compound & space group & case & theory & remark & result \\
\hline
NiAs-type scandium monotelluride & P6$_{3}$/mmc & -2% uniaxial strain along [1-100] & LDA & doubtful & strain energy 2.383 meV atom⁻¹ \\
CaY2Pt2Au & I4mm & - & HSE06 & - & formation enthalpy -1.1 eV per atom \\
Co4CuAgAl2 & Cmmm & - & PBEsol & - & electronic density of states near the Fermi level (within about 0.2 eV) 1.303 states/eV per atom; spin polarization near the Fermi level -73.61 %; maximum local spin moment 1.065 μ_B \\
Y$_{3}$HfN$_{4}$ & Cmmm & - & PBEsol & - & intrinsic resistivity at 300 K 14 μΩ cm \\